First-principles data

* interstitial C beneath the Al-terminated (110) surface of γ-TiAl, indices of the four-atom cell, 1.5 C atoms/nm², most stable site 2.15 to 5 Å deep: rev-vdW-DF2 C height above the topmost atoms of the clean surface -5.50 Å, minimum C–Al interatomic distance 2.06 Å, minimum C–Ti interatomic distance 2.06 Å, q_Bader(C) -2.47 e
* gaseous TaO(OH)(OtBu)2⁻, doublet, in loosely held pieces, anion of: bis(tert-butoxo)(hydroxo)oxotantalum: ωB97X-D3(BJ) (remark: the ion is at best metastable) Ta-O distance (min.) 1.774 Å
* N on O's site near the interface of amorphous Al2O3 on amorphous InGaZn4O7, 6.4 Å into the amorphous InGaZn4O7 from interface 1, at a site bonded to 1 Ga + 1 In + 2 Zn: hybrid DFT (HSE06) (remark: one site in one model; includes a wider rearrangement of the stack; not converged with the cell's size; this method missed its lab check) U_eff = E(q+1) + E(q−1) − 2E(q) at q = +3 0.02 eV, U_eff = E(q+1) + E(q−1) − 2E(q) at q = +2 0.27 eV
* Ag_n (n = 3) on O-precovered Mo(110) (½ ML O in threefold hollows, 2×1 periodicity), lowest-lying isomer found, unreacted with the support: RPBE (remark: the same calculation in r2SCAN+rVV10 missed its lab check; rests on an intact structure that is metastable against reacting with the surface) reaction energy for cluster(N) → cluster(N−1) + isolated adatom, all adsorbed 0.20 eV